bare monoclinic HfO2(-111), O atom (bonded to H and C, and to Hf of the surface) of intact adsorbed hexafluoroacetylacetone (enol), coverage 0.76 per nm² by PBEsol ΔSCF on r²SCAN+rVV10 geometries (remark: not checked against measurements; at best metastable, as a reacted form is lower) -> core-level O 1s binding-energy shift (relative to O bonded to H and C in gaseous Hhfac) -1.29 eV
non-crystalline In-Zn oxide of metal composition In:Zn = 1:2, O atom (of those within 4 Å) whose 1s level changes most at an O vacancy holding one H (charge -1; with two electrons trapped on metals) by LAK ΔSCF on r²SCAN geometries (remark: not checked against measurements; a learned potential made the glass; without the cell's charged background, about 0.2 eV higher per unit of positive charge; most sites may ionize in a larger cell; most sites are probably less stable than at charge +1) -> site-averaged O 1s CLS (4 sites, site BE minus mean O BE in the defect-free film) -0.10 eV, minimum ΔE$_B$(O 1s) over 4 sites, referenced to the mean for O in the defect-free film -1.04 eV, highest O 1s core-level shift among 4 sites, relative to the mean O 1s binding energy of the defect-free film 0.34 eV